[r²SCAN on r²SCAN+rVV10 geometries] HfO₂(1̄11) (monoclinic, clean surface), surface Hf atom (bonded to 6 O, and to C of the adsorbate; 1.3 Å below the adsorbate-free surface's top heavy atom) beside intact adsorbed hexafluorobutadiene, surface coverage 0.76 nm⁻² (remark: at best metastable, as a reacted form is lower): ground-state Bader charge of Hf = 2.58 e, Bader atomic charge q(Hf) in the core-hole final state, hole charge counted = 2.67 e